Calculations on Y₃RuPt₂InSn₂ in Amm2 with r²SCAN yield a CIELAB lightness L* of 75, a CIELAB a* of -2, a CIELAB b* (+ yellow, − blue) of 0.00 and a CIELAB chroma C* of 2.

With r2SCAN+U, we obtain for Li₂Mn(AsO₄)(CO₃) in P2₁/m a nearest-neighbour C–O distance of 1.26 angstrom, a nearest-neighbour As–O distance of 1.68 angstrom, a nearest-neighbour Mn–O distance of 1.90 angstrom and a nearest-neighbour Li–O distance of 1.98 angstrom.

With r2SCAN+U, we obtain for NaV₂O₄ in Pmmn an electron effective mass m* of 2.90 m_e.

With r2SCAN+rVV10, we obtain for In3SnBi4 in C2/m a hyperbolic window width of 0.00 eV and a mean interband ε″ (800–2500 nm) of 74.